{"formula": "an adlayer of atomic C on Al/Co-terminated CoAl(110)", "case": "0.91 nm² cell", "xc": "RPBE//rev-vdW-DF2", "remark": "not checked against measurements", "ΔE_f per adsorbate at 1.1 nm^-2 vs. CH4(g) and H2(g), mean [eV]": 1.95, "ΔE_f per adsorbate at 4.4 nm^-2 vs. CH4(g) and H2(g), mean [eV]": 2.03, "ΔE_f per adsorbate at 5.5 nm^-2 vs. CH4(g) and H2(g), mean [eV]": 2.29, "ΔE_f per adsorbate at 6.6 nm^-2 vs. CH4(g) and H2(g), mean [eV]": 2.45}